Calculated properties

r²SCAN run on Ti₃B₈O₆N₈ (P3̄), neutral N vacancy, N-rich finished: defect formation energy = 6.44 eV
r²SCAN run on Sn₃Co₂ (C2/c) finished: modulus of rigidity = 45 GPa, modulus of elasticity in tension = 116 GPa
r²SCAN run on AlPrCaO₄ (I4mm) finished: D_calc = 5.44 g/cc, decomposition energy ΔE_d (compound minus competing phases) = 18 meV/atom
r²SCAN+rVV10 run on BiIn₃ (I4̄2d) finished: volume per atom = 28.4 Å3/atom
r²SCAN run on Sn₈Ti₃GeO₁₆ (C222) finished: average surface energy of the equilibrium crystal shape = 0.35 J m-2, area fraction of the dominant facet family in the Wulff shape = 29 %, flatness of the crystal's equilibrium form = 1.04, elongation of the equilibrium morphology = 2.72, equilibrium crystal shape (ECS) sphericity Ψ = 0.82, formation energy of a 5-nanometer particle = -1.982 eV/atom
r²SCAN+rVV10 run on Sn₆Mg₂Li₂Na₂B₉N₉Se₁₆ (P6̄m2) finished: net spin moment = 0.00 μ_B/atom
r²SCAN+rVV10 run on PdCs₂Se₂ (P2₁/m) finished: volume per atom = 35.8 Å3/atom
r²SCAN run on BaPtSb (P-6m2) finished: compression modulus = 64 GPa